{"formula": "MnFeGa", "sg": "I4mm, no. 107", "case": "neutral antisite iron on the manganese sublattice (Fe_Mn), cell size N_atoms = 27", "xc": "PBEsol", "remark": "doubtful: the cells may be in different spin or electronic states, so their differences needn't come from the stated change", "DOS within ~0.4 eV of EF [states/eV per atom]": 0.814, "degree of spin polarisation around EF [%]": -3.01, "net spin magnetic moment per cell [Bohr magnetons]": 0.216}
{"formula": "SrRhGeSi2", "sg": "I4mm, no. 107", "case": "neutral germanium vacancy (V_Ge), cell size N_atoms = 25", "xc": "r2SCAN", "DOS within ~0.4 eV of EF [states/eV per atom]": 0.388}
{"formula": "Li2MgCoF6", "sg": "R3", "xc": "r2SCAN", "mean atomic volume [A^3/atom]": 10.1}
{"formula": "La2Ir2ZnPd", "sg": "C2/m, no. 12", "xc": "r2SCAN", "mean atomic volume [A^3/atom]": 19.3}
{"formula": "LiLuSTe", "sg": "P3m1, no. 156", "case": "(11-20) face, 10.2 Å slab", "xc": "HSE06", "theoretical direct gap Eg,dir [eV]": 2.831}
{"formula": "Au7AgIn6Sn2", "sg": "Pmm2, no. 25", "case": "neutral interstitial indium (In_i), cell size N_atoms = 32", "xc": "PBEsol", "DOS within ~0.4 eV of EF [states/eV per atom]": 0.314}
{"formula": "CoNi2Te2", "sg": "Ibam, no. 72", "case": "(010) face, 5.2 Å slab", "xc": "PBEsol", "work function Φ [eV]": 4.37}
{"formula": "FeCo2Ni", "sg": "R3m, no. 160", "case": "(11-20) face, 6.2 Å slab", "xc": "r2SCAN", "DOS within ~0.2 eV of EF [states/eV per atom]": 0.795, "degree of spin polarisation around EF [%]": -68.89, "maximum spin magnetic moment on a single atom [Bohr magnetons]": 3.253}
{"formula": "Ti2PdCu2", "sg": "P4/nmm, no. 129", "xc": "PET-MAD-S 1.6 (machine-learned potential)", "remark": "without LO-TO splitting", "ω_max(Γ) [cm⁻¹]": 296}
{"formula": "Mn2Co21B6", "sg": "Fm-3m, no. 225", "case": "gallium atom occupying a boron lattice site (Ga_B), 1/6 substitution", "xc": "HISS", "DOS within ~0.4 eV of EF [states/eV per atom]": 0.152, "degree of spin polarisation around EF [%]": 14.31, "net spin magnetic moment per cell [Bohr magnetons]": 45, "maximum spin magnetic moment on a single atom [Bohr magnetons]": 4.090}
{"formula": "HfPt5Al", "sg": "P4/mmm, no. 123", "case": "palladium atom occupying a platinum lattice site (Pd_Pt) (11-fold site), 1/20 substitution", "xc": "r2SCAN", "DOS within ~0.4 eV of EF [states/eV per atom]": 0.327}
{"formula": "BiGaSnTe", "sg": "R3m, no. 160", "case": "freestanding sheet, N = 2 layers", "xc": "rVV10", "DOS within ~0.2 eV of EF [states/eV per atom]": 0.133}
{"formula": "Hf3Zr4TiN8", "sg": "R-3m, no. 166", "case": "chlorine atom occupying a nitrogen lattice site (Cl_N) (next to 3 Hf and 3 Zr), 1/16 substitution", "xc": "HSE06", "DOS within ~0.4 eV of EF [states/eV per atom]": 0.287}
{"formula": "FrGaSSe", "sg": "P-1, no. 2", "xc": "r2SCAN", "ΔHf [eV atom⁻¹]": -1.18}
{"formula": "1T-PtSe2", "sg": "P-3m1", "xc": "optB88-vdW", "DOS within ~0.4 eV of EF [states/eV per atom]": 0.251}
{"formula": "RhAsS", "sg": "P2_13, no. 198", "lab value": "RhAsS (phase not stated): band gap 1.2 eV", "xc": "LDA", "theoretical band-gap energy [eV]": 1.25}